DFT results

At the r2SCAN+rVV10 level, a surface Cu atom (bonded to H and O, and to Si of the adsorbate; 0.7 Å below the adsorbate-free surface's top heavy atom) beside reacted trisilylamine (split into H8NSi3 (on Cu and O) and H (on Cu)) on pristine Cu2O(111) (coverage 0.81 per nm²) (remark: another termination may be more stable; the surface is metastable, as it has a lower form; other products may be lower) shows a length of the Cu–H bond of 1.58 Å, a length of the Cu–O bond of 1.89 Å and a Cu–Si bond length to the adsorbate of 2.81 Å.